At the r²SCAN with HSE06's shift level, amorphous Hf52Al40La8 oxide (remark: a learned potential made the glass) shows a calculated Tauc gap of 5.688 eV and a refractive index at 633 nm of 1.943. At the r²SCAN level, SiPAlOx glass (Si:P:Al = 82:13:5) (remark: a learned potential made the glass) shows a static dielectric constant of 3.937.